{"compound": "pyrochlore-type Sc₂Si₂O₇", "method": "HSE06", "computed energy band gap [eV]": 5.67}